* MgZrO3 in R-3, (11-20) surface, 5.3 Å film: DFT (r2SCAN) calculated energy band gap 4.67 eV
* BaSrCuGe in R3m, (11-20) surface, 6.5 Å film: hybrid DFT (HSE06) calculated energy band gap 0.00 eV
* FeF2 in C2/m, (110) surface, 3.7 Å film: PBEsol+DMFT (remark: not the ground state) calculated energy band gap 2.51 eV
* Co2FeMnNi8 in P-31m, trigonal: hybrid DFT (HSE06) calculated energy band gap 0.00 eV